Computed values

According to GGA-PBEsol, a (110) film of Tl$_5$BiTe$_4$ (approximately 9 Å thick, indexed in the ordered unit cell, with Rb on the outermost Tl sites) has an E$_{vac}$ − E$_{VBM}$ of 3.79 eV.
According to HSE, ordered Hf$_{0.2}$Ti$_{0.8}$C in I4/mmm (remark: doubtful: it includes the strain energy of another functional's geometry) has a formation energy of -0.98 eV/atom.
At the r²SCAN-L level, a neutral Zn vacancy in Zr3Pd2Zn in P4mm (24-atom cell, from the pure elements) (remark: doubtful: it includes the strain energy of another functional's geometry) shows a defect formation energy of 1.51 eV.
At the PET-OMAD-S+D3(BJ) (machine-learned potential) level, the (010) surface of CdHg4SeTe4 in Imm2 (6.8 Å film) shows a surface energy per unit area of 0.42 J m-2.
At the GGA-PBEsol level, Ru$_2$AlSi in P4/mmm shows an electronic density of states near the Fermi level (within about 0.2 eV) of 0.442 states/eV per atom, a ⟨v$_F$⟩ of 5.520 10⁵ m/s, a G$_H$ of 128.9 GPa, an aggregate Young's modulus Y (VRH) of 329.7 GPa, an elastic constant C$_{11}$ of 453.2 GPa and an elastic constant C$_{12}$ of 154.8 GPa.
According to r²SCAN, the neutral Br self-interstitial in KAs$_4$O$_6$Br in P6/mmm (36 atoms/cell) has a maximum change in position of a host atom of 1.274 angstrom.
At the TM level, a sheet of CdMn$_2$Br$_6$ in C2/m (2L) shows a calculated E$_g$ of 2.02 eV.
According to SCAN+rVV10, a sheet of AsP$_3$ in Pm (2L) (remark: doubtful) has an electron affinity χ of 4.11 eV.
At the GGA-PBEsol level, a neutral Se-on-S antisite defect (site 2 of 4) in a sheet of ordered HfS$_{1.6}$Se$_{0.4}$ (supercell size: 30 atoms, reference: pure elements) shows a defect formation energy of 0.45 eV.
At the GGA-PBEsol level, the (10-11) surface of Mg6Pt2Ag in P-3m1 (14.4 Å film) shows a WF of 3.76 eV.
At the r²SCAN+rVV10 level, the ordered Hg$_{0.5}$Zn$_{0.5}$Te(110) surface in I$\bar{4}$2d (thickness t = 6.7 Å) shows an E$_{vac}$ − E$_{VBM}$ of 5.28 eV.
At the r²SCAN level, hexagonal tungsten disilicide in P6$_2$22 shows a lattice parameter along the a axis of 4.579 angstrom and a unit-cell parameter c of 6.611 angstrom. When WSi2 (P6222) is measured, a = 4.61, c = 6.415 Å (hexagonal C40).
At the MS-B86bl level, ZrIn$_3$ in I4/mmm shows an electronic density of states near the Fermi level (within about 0.2 eV) of 0.344 states/eV per atom and a ⟨v$_F$⟩ of 6.614 10⁵ m/s.
According to r²SCAN, RbMnP in P4/nmm (remark: doubtful) has an electronic density of states near the Fermi level (within about 0.2 eV) of 0.666 states/eV per atom and a spin polarization near E$_F$ of -17.15 %.
At the SCAN level, a sheet of SrMgBiI in R$\bar{3}$m (1L nanosheet) shows an electron affinity χ of 3.55 eV.
At the HSE level, the neutral Se vacancy in MgCd$_3$SeTe$_3$ in Amm2 (32 atoms/cell) shows a mean radial displacement of the defect's first coordination shell (positive outward) of -0.219 angstrom and a maximum change in position of a host atom of 0.893 angstrom.